Q: What does r²SCAN give for BaCa7Mg5 (space group Imm2)?
A: The Ba 5d partial density of states at the Fermi level per eV per Ba atom is 1.38 and the Ca 3d partial density of states at the Fermi level per eV per Ca atom is 0.81.

Task: estimate the r²SCAN result for AuBa2Pt2 (space group C2/c).
Answer: Ba 5d partial density of states at the Fermi level per eV per Ba atom 0.28, Pt 5d partial density of states at the Fermi level per eV per Pt atom 0.14 and Au 5d partial density of states at the Fermi level per eV per Au atom 0.051

Task: estimate the r²SCAN result for LaMgCu2Ga2 (space group P-3m1).
Answer: La 5d partial density of states at the Fermi level per eV per La atom 1.36, La 4f partial density of states at the Fermi level per eV per La atom 0.080, Cu 3d partial density of states at the Fermi level per eV per Cu atom 0.13, Ga 4s partial density of states at the Fermi level per eV per Ga atom 0.029 and Ga 4p partial density of states at the Fermi level per eV per Ga atom 0.62

Task: estimate the r²SCAN result for HgInSr3 (space group Cmcm).
Answer: Sr 4d partial density of states at the Fermi level per eV per Sr atom 0.55, Hg 5d partial density of states at the Fermi level per eV per Hg atom 0.021, In 5s partial density of states at the Fermi level per eV per In atom 0.019 and In 5p partial density of states at the Fermi level per eV per In atom 1.01

Q: What does r²SCAN give for CaGeLa2N (space group P4/mmm)?
A: The Ca 3d partial density of states at the Fermi level per eV per Ca atom is 0.30, the La 5d partial density of states at the Fermi level per eV per La atom is 0.74, the La 4f partial density of states at the Fermi level per eV per La atom is 0.079, the Ge 4s partial density of states at the Fermi level per eV per Ge atom is 0.011, the Ge 4p partial density of states at the Fermi level per eV per Ge atom is 0.10 and the N 2p partial density of states at the Fermi level per eV per N atom is 0.027.

Q: What does r²SCAN give for Ir2Mg2RuY3Zn (space group Amm2)?
A: The Y 4d partial density of states at the Fermi level per eV per Y atom is 0.31, the Ru 4d partial density of states at the Fermi level per eV per Ru atom is 0.49, the Ir 5d partial density of states at the Fermi level per eV per Ir atom is 0.17 and the Zn 3d partial density of states at the Fermi level per eV per Zn atom is 0.010.

Q: What does r²SCAN give for CaSe4Y3 (space group I4/mmm)?
A: The Ca 3d partial density of states at the Fermi level per eV per Ca atom is 0.24, the Y 4d partial density of states at the Fermi level per eV per Y atom is 0.78 and the Se 4p partial density of states at the Fermi level per eV per Se atom is 0.059.

Q: What does r²SCAN+rVV10 give for La6BiAs3P2 (space group C2/m)?
A: The P 3p partial density of states at the Fermi level per eV per P atom is 0.016.

Task: estimate the r²SCAN result for ordered ZrAgGe0.5Si0.5As (space group P-4m2).
Answer: Zr 4d partial density of states at the Fermi level per eV per Zr atom 0.34, Ag 4d partial density of states at the Fermi level per eV per Ag atom 0.022, Ge 4s partial density of states at the Fermi level per eV per Ge atom 0.027, Ge 4p partial density of states at the Fermi level per eV per Ge atom 0.16, Si 3p partial density of states at the Fermi level per eV per Si atom 0.18 and As 4s partial density of states at the Fermi level per eV per As atom 0.004

Q: What does r²SCAN give for Pd5ScTe (space group P4/mmm)?
A: The Sc 3d partial density of states at the Fermi level per eV per Sc atom is 0.37, the Pd 4d partial density of states at the Fermi level per eV per Pd atom is 0.31, the Te 5s partial density of states at the Fermi level per eV per Te atom is 0.15 and the Te 5p partial density of states at the Fermi level per eV per Te atom is 0.63.

Task: estimate the r²SCAN+U+rVV10 result for Cl3CrHg (space group R-3).
Answer: Hg 5d partial density of states at the Fermi level per eV per Hg atom 0.001, Cr 3d partial density of states at the Fermi level per eV per Cr atom 0.47 and Cl 3p partial density of states at the Fermi level per eV per Cl atom 0.084

Task: estimate the r²SCAN result for La2NiSn2 (space group C2/m).
Answer: La 5d partial density of states at the Fermi level per eV per La atom 0.82, La 4f partial density of states at the Fermi level per eV per La atom 0.052, Ni 3d partial density of states at the Fermi level per eV per Ni atom 0.44, Sn 5s partial density of states at the Fermi level per eV per Sn atom 0.012 and Sn 5p partial density of states at the Fermi level per eV per Sn atom 0.23

Q: What does r²SCAN+rVV10 give for CrTi2Te6 (space group P-3m1)?
A: The Cr 3d partial density of states at the Fermi level per eV per Cr atom is 0.28, the Ti 3d partial density of states at the Fermi level per eV per Ti atom is 0.79, the Te 5s partial density of states at the Fermi level per eV per Te atom is 0.007 and the Te 5p partial density of states at the Fermi level per eV per Te atom is 0.28.

Q: What does r²SCAN give for Mn2CoIr (space group I-4m2)?
A: The Mn 3d partial density of states at the Fermi level per eV per Mn atom is 0.39, the Co 3d partial density of states at the Fermi level per eV per Co atom is 0.77 and the Ir 5d partial density of states at the Fermi level per eV per Ir atom is 0.55.

Q: What does r²SCAN give for Cu5Sr (space group F-43m)?
A: The Sr 4d partial density of states at the Fermi level per eV per Sr atom is 1.04 and the Cu 3d partial density of states at the Fermi level per eV per Cu atom is 0.11.

Q: What does r²SCAN give for C3W4Y2Zn3 (space group C2/c)?
A: The Y 4d partial density of states at the Fermi level per eV per Y atom is 0.64, the W 5d partial density of states at the Fermi level per eV per W atom is 0.79, the Zn 3d partial density of states at the Fermi level per eV per Zn atom is 0.018 and the C 2p partial density of states at the Fermi level per eV per C atom is 0.10.